Simulation summary

4H-SiC (P63mc), Al on Si's site, 4H polytype, hexagonal (h) Si site, charge -1, no free-carrier scattering, 1e20 defects/cm³ by HSE06 (partly with r2SCAN force constants) + T-matrix and Boltzmann transport (remark: the same calculation in r2SCAN missed its lab check on dopants that give free carriers; the defect's scattering is probably a little low) => mean phonon-defect scattering rate τ⁻¹ at a frequency of 2 THz 0.012 ns⁻¹, mean phonon-defect scattering rate τ⁻¹ at a frequency of 3 THz 0.059 ns⁻¹, mean phonon-defect scattering rate τ⁻¹ at a frequency of 4 THz 0.19 ns⁻¹, mean phonon-defect scattering rate τ⁻¹ at a frequency of 6 THz 1.5 ns⁻¹, mean phonon-defect scattering rate τ⁻¹ at a frequency of 8 THz 13 ns⁻¹, mean phonon-defect scattering rate τ⁻¹ at a frequency of 12 THz 20 ns⁻¹